Ca2ZnWO6 [P21/c] by LDA => average bond length from Ca to its 8 closest atoms 2.457 Å